orthorhombic N2OSi2 [Cmc2_1], palladium hopping between interstitial positions, path: the lowest for long-range travel along one line, charge +1 by HSE06 (remark: a rival form or path lies close; the supercell may bias an open shell's anisotropy; not checked against measurements) → lowest principal value of the saddle's elastic dipole less the ground state's orientation average (positive if it expands the crystal) 1.7 eV, middle principal value of the saddle's elastic dipole less the ground state's orientation average (positive if it expands the crystal) 2.6 eV, highest principal value of the saddle's elastic dipole less the ground state's orientation average (positive if it expands the crystal) 7.6 eV